Compound & Space group & Case & Method & Result \\
\hline
AlAgPd$_2$Li$_4$ & R$\bar{3}$m, No. 166 & constrained to the Li$_4$Au$_2$AgAl lattice & DFT-PBEsol & density of states within about 0.2 eV of the Fermi level 0.329 states/eV per atom \\
Al$_2$ZnO$_4$ spinel & Fd$\bar{3}$m, No. 227 & - & HSE06@PBE & calculated band gap 5.9 eV \\
Mo3Cr3Pb2 & R32 & - & PET-OMat-S (machine-learned potential) & volume 16 Å³/atom \\
Pt$_2$NCl & P$\bar{4}$m2, No. 115 & +1.6% isotropic strain within the (001) plane & DFT-PBEsol & volume 15 Å³/atom \\
AlGa$_2$P$_3$ & Imm2, No. 44 & - & DFT (LDA) & volume 20 Å³/atom \\
LaLu3S4 & Pm-3m & - & SevenNet-0 (machine-learned potential) & bulk modulus 99 GPa \\
MoSTe & P3m1, No. 156 & +1.5% isotropic strain within the (0001) plane & rev-vdW-DF2 & density of states within about 0.4 eV of the Fermi level 0.128 states/eV per atom \\
SnZrSr$_2$O$_6$ & Amm2, No. 38 & - & SevenNet-l3i5 (machine-learned potential) & formation energy -2.7 eV/atom \\